formula; space group; case; theory; remark; result
bare C54-TiSi2(001); -; "C atom (bonded to 3 F and C; C-F 1.34 to 1.35 Å, C-C 1.52 Å) of intact adsorbed hexafluoroacetylacetone (enol), coverage 0.64 per nm²"; r2SCAN ΔSCF on r2SCAN+rVV10 geometries; "not checked against measurements; the thin slab distorts; the surface is metastable, as it has a lower form"; "core-level C 1s binding-energy shift (relative to C bonded to 3 F and C in gaseous Hhfac, 1.32, 1.34, 1.35 and 1.54 Å from its heavy neighbours, after adding the adsorbate-free surface's work function) -2.56 eV; initial-state part of the C 1s shift (relative to C bonded to 3 F and C in gaseous Hhfac, 1.32, 1.34, 1.35 and 1.54 Å from its heavy neighbours, after adding the adsorbate-free surface's work function) -0.63 eV; final-state (screening) part of the C 1s shift (relative to C bonded to 3 F and C in gaseous Hhfac, 1.32, 1.34, 1.35 and 1.54 Å from its heavy neighbours, after adding the adsorbate-free surface's work function) -1.93 eV"
reaction Al(Me-amd)(CH3)2* → Al(CH3)2* + Me-amd* on Al-terminated RuAl(100); -; Me-amd: N,N'-dimethylacetamidinate; harmonic transition-state theory on r2SCAN+rVV10//rev-vdW-DF2; the same calculation in rev-vdW-DF2 missed its lab check on barriers; "log₁₀ of the forward rate constant k_f (s⁻¹) at 200 °C 6.4; log₁₀ of the forward rate constant k_f (s⁻¹) at 300 °C 7.9; log₁₀ of the forward rate constant k_f (s⁻¹) at 400 °C 9.0; base-10 logarithm of the per-site reverse rate constant in s⁻¹ at 300 °C and unit coverages 7.2; log10 of the reactive sticking probability at 300 °C 0.0"
diffusion of the interstitial C along the (211) twin boundary in θ-CuAl2; -; -; DFT (PBEsol); not checked against measurements; defect segregation energy with respect to bulk CuAl₂ (negative = bound) -0.31 eV
α-cristobalite SiO2(101) with 4.9 single silanols per nm², then modified (added HCl: 3.7 per nm²); -; recoil ejection of HCl from the surface, kick along the outward normal to the group HCl as a whole, which has no covalent bonds to the surface and whose Cl is outermost, 1.63 nm² cell at 0 K; HSE06 on r2SCAN geometries; not checked against measurements; unrelaxed binding energy of HCl (cost of removal as a neutral unit, all atoms fixed) 0.69 eV
amorphous HfO2 with 6.7 OH per nm²; -; inhibitor layer of aniline (bound by aniline + OH* → C6H6N* + H2O), 1.19 nm² cell; HSE06-D3(BJ)//r2SCAN+rVV10; "r2SCAN+rVV10 missed its lab check on layers' densities and losses; one patch of a glass that a learned potential made; the full layer is unfavourable at 200 °C and 100 Pa"; "reaction energy per added molecule from 3.3 to 4.2 per nm² 0.54 eV; reaction energy per added molecule from 4.2 to 5 per nm² 1.22 eV"
F interstitial in an amorphous In-Zn mixed oxide (In:Zn = 1:3 by moles of metal); -; mean over sites, Fermi level at the conduction band minimum, against ½F2; HISS; "a learned potential made the glass; not checked against measurements"; formation energy in charge state -1 -3.39 eV
amorphous InGaZnO4 of low density (5.24 g/cm³); -; "O atom (bonded to 2 In and 1 Ga; 2.83 Å from the defect) at an O vacancy holding one H (charge -1; as H on metal; the missing O was bonded to 2 In and 2 Zn; nearest metals Zn at 2.1 Å, In at 2.2 Å, In at 2.3 Å, Zn at 2.3 Å and Ga at 3.4 Å)"; LAK on r2SCAN geometries; "such values missed their lab check; a learned potential made the glass; it may ionize in a larger cell; metals trap two of the electrons, and in HSE06 such forms are almost never as stable as charge +1"; oxygen-17 quadrupolar coupling C_Q 4.80 MHz
the reaction HCOOH* → COOH* + H* on Mo(110) precovered with 1.7 PhEt per nm²; -; 1.75 nm² cell, PhEt: ethylbenzene; harmonic transition-state theory on rev-vdW-DF2; "this method missed its lab check on clean surfaces' barriers; the barrier may be too high, as the path starts above the reactants' lowest state; the search may have missed a lower arrangement of the layer"; "log₁₀ of the forward rate constant k_f (s⁻¹) at 200 °C 9.8; log₁₀ of the forward rate constant k_f (s⁻¹) at 300 °C 10.4; log₁₀ of the forward rate constant k_f (s⁻¹) at 400 °C 10.9; base-10 logarithm of the per-site reverse rate constant in s⁻¹ at 300 °C and unit coverages 4.1"
HfSiO₄ in non-crystalline form; -; one Kr atom, at one cell's bottleneck, in a ring of 3 Hf, 4 Si and 7 O atoms, centred 1.6 Å from the nearest atom of the undisturbed glass, closest contact Kr to O 2.69 Å, at the transition state; r2SCAN+rVV10; a learned potential made the glass; "net Bader charge of the krypton atom 0.04 e; maximum displacement magnitude among the glass matrix atoms 1.14 Å; glass strain energy 1.83 eV"
[Fe(C₃H₃O₄)(H₂O)₅]2+ cation in aqueous media; -; "octahedral, sextet, ligand bound by 1 carboxyl O, protonated at carboxyl O; ligand, in any protonation state: malonate"; ωB97M-V/SMD//B3LYP-D4 with no outer waters; -; "E(HOMO) -11.117 eV; lowest unoccupied MO energy (orbital may be spatially diffuse) -2.124 eV; implicit solvation energy -921.2 kJ/mol; electric dipole moment μ (centre-of-mass origin) 16.93 D"
the reaction H2* → 2 H* on Ir(111) precovered with 1.9 CH2CHCH2 per nm²; -; 1.03 nm² cell; RPBE//rev-vdW-DF2; the saddle is mainly another motion than the bond's breaking; "activation energy (E_a) relative to the adsorbed reactant state 0.28 eV; E_a,rev (from separately adsorbed products) 0.92 eV; energy of the activated complex relative to the reactant in the gas phase 0.30 eV"
the gas-phase ion-pair formation e⁻ + Ga(NMe2) → Ga⁺ + NMe2⁻ + e⁻; -; -; PBE0-D3(BJ)//ωB97X-D3(BJ); not checked against measurements; E_th (thermochemical, 0 K) 8.64 eV
NO adsorbed on fluorinated rutile TiO2(110), with 5.2 terminal F and 5.2 bridging F per nm²; -; coverage 0.87 per nm², intact; r2SCAN+rVV10; "not checked against measurements; the gap nearly closes, so it's sensitive to the cell and method; depends on the slab's thickness; the surface is metastable, as it has a lower form"; adsorption energy E_ads (negative = exothermic) -0.46 eV
AlClI₂ adsorbed on the Al-terminated Al₃Ta(110) surface; -; -; rev-vdW-DF2; this method missed its lab check on binding energies; "harmonic Gibbs free energy of adsorption at 10 Pa and 200 °C -1.19 eV; harmonic Gibbs free energy of adsorption at 10 Pa and 300 °C -0.92 eV; harmonic Gibbs free energy of adsorption at 10 Pa and 400 °C -0.65 eV"
aluminum arsenide (AlAs); -; Cu at the Al position (CuAl), charge -2, no free-carrier scattering; r2SCAN + T-matrix and Boltzmann transport; "this method missed its lab check on dopants that give free carriers; the defect's scattering is probably a little low"; "lattice thermal conductivity κ_L (300 K, 1e17 defects/cm³) 100 W/(m K); κ_ph (T = 300 K, n_def = 1 × 10¹⁸ cm⁻³) 97.5 W/(m K); 300 K lattice thermal conductivity at a defect density of 1E19 cm-3 80.1 W/(m K); phonon thermal conductivity at 300 K and a defect density of 1 × 10²⁰ cm⁻³ 41.8 W/(m K); κ_ph (T = 300 K, n_def = 1 × 10²¹ cm⁻³) 17.4 W/(m K)"
Cu(P(CH3)3)(acac) adsorbed on Cu(111); -; acac: acetylacetonate; rev-vdW-DF2; this method missed its lab check; "E_ads (negative if bound) -1.80 eV; ΔE_form, energy zero set by solid Cu and CH₄, H₂O, PH₃ and H₂ gases 5.21 eV"
SiHCl₃ adsorbate on the clean (110) surface of tungsten; -; coverage 0.88 per nm², intact; vdW-DF2; "the same calculation in r2SCAN+rVV10 missed its lab check; at best metastable, as a reacted form is lower in r2SCAN+rVV10"; adsorption energy E_ads (negative = exothermic) -0.37 eV
the gas-phase reaction ZnMe(hmds) → ZnMe + hmds; -; hmds: bis(trimethylsilyl)amido; a collision-limit estimate on r2SCAN-D4//PBE0-D3(BJ); not checked against measurements; "upper limit of log10 k∞ (k∞ in s⁻¹) at 200 °C -22.1; upper limit of log10 k∞ (k∞ in s⁻¹) at 300 °C -14.9; upper limit of log10 k∞ (k∞ in s⁻¹) at 400 °C -9.8"
cobalt (Co); No. 194; cleavage fracture on a (0001) plane decorated with Cu_Co substitutional defects, 4.78 Cu per nm² or 1 per 4 primitive cells of the plane, neutral cell, cut between atomic planes 1.98 Å apart; r2SCAN on rescaled PBEsol geometries; not checked against measurements; "change in work of separation per Cu solute atom vs. the undoped crystal, without surface relaxation -0.27 eV; ideal cleavage strength (rigid separation, estimated at the opening where the PBEsol stress peaks) 32.9 GPa; relative change in cohesive strength vs. the pure crystal (estimated at the separation where the PBEsol traction peaks) -5.2 %"
a Si vacancy near the interface of Si3N4 on Si(001); -; 1.1 Å into the Si from interface 2, at a site bonded to 2 N + 2 Si; TASK; "one site in one model; one charge is only metastable; includes a wider rearrangement of the stack; not converged with the cell's size; the same calculation in HSE06 missed its lab check"; "energy of the +2/+1 charge transition level above the valence-band maximum of silicon 1.60 eV; energy of the +1/0 charge transition level above the valence-band maximum of silicon -0.71 eV"
gas-phase reaction SiH3(NMe2) → SiH2(NMe2) + H; -; -; r2SCAN-D4//PBE0-D3(BJ); -; bond-breaking enthalpy at 298 K 351.1 kJ/mol
NiAl (CsCl-type) Σ7(321)[-111] STGB with Cl substituted for Al; -; segregant areal density 1.09 nm^-2; LAK + Landauer transport; "the same calculation in r2SCAN missed its lab check on pure metals' clean boundaries; may not be converged"; "excess specific resistance relative to the clean boundary 0.133 fΩ m²; RA 0.924 fΩ m²; mean electron reflection probability 49.1 %; Landauer G/A 0.5312 ×10¹⁵ S/m²"
2×1-reconstructed Si(100) surface with each dimer atom capped by a single hydrogen atom; -; "reaction Si-H* + Si2Cl6 → Si-Cl* + SiH(SiCl3)Cl2 (ligand's swap with surface hydrogen; SiCl3 = trichlorosilyl), 1.18 nm² cell"; r2SCAN+rVV10; its k-points omit Γ, so the gap may be too wide; vacuum-referenced LUMO level of the slab after the step and desorption of any gaseous product -3.78 eV
[Sn(H₂O)₅]2+ cation in aqueous media; -; roughly square pyramidal, singlet; B3LYP-D4/C-PCM with no outer waters; -; highest vibrational wavenumber in the harmonic approximation 3817 cm^-1